Simulation summary

r2SCAN+D3(BJ) run on Sr2Pd2Zn3 (#12), neutral interstitial boron atom, 28-atom simulation cell, with respect to the elemental phases finished: energy of formation = 1.6 eV
HSE06 run on YScAlN3 (#156) finished: calculated largest gap near E_F = 1.034 eV, calculated energy gap between occupied and unoccupied states = 1.034 eV
HSE06 run on CoNi7 (#187), aluminum-for-nickel substitution (site 1 of 3), 1 in every 21 substituted finished: average DOS within approximately ±0.4 eV of the Fermi level = 0.284 states/eV per atom, spin polarisation near the Fermi level = -29.01 %, total magnetic moment per cell = 21.43 Bohr magnetons, largest single-site spin moment (m_max) = 2.266 Bohr magnetons
PET-OMat-S (machine-learned potential) run on Ti5Co3Al2 (#123) finished: elastic modulus C44 = 67.92 GPa, polycrystalline Poisson's ratio ν (Hill average) = 0.327, longitudinal sound velocity v_l (polycrystalline) = 6.083 km s⁻¹, S-wave velocity of the polycrystalline material = 3.084 km s⁻¹, elastic Debye temperature θ_D = 422.4 K
r2SCAN run on CuAl2-type Ta2Ni (#140), tin-for-tantalum substitution, 1 in every 16 substituted finished: ΔE_sub = 0.5 eV
HSE06 run on MgCu2In(110) surface (#225), 4.4 Å thick film (remark: doubtful) finished: average DOS within approximately ±0.2 eV of the Fermi level = 0.237 states/eV per atom
OFR2 run on MgAlB4 (#191), thallium-for-aluminum substitution, 1 in every 4 substituted finished: ΔE_sub = 5.0 eV
EV93 run on CaYNi2As2 (#164) finished: average DOS within approximately ±0.4 eV of the Fermi level = 0.538 states/eV per atom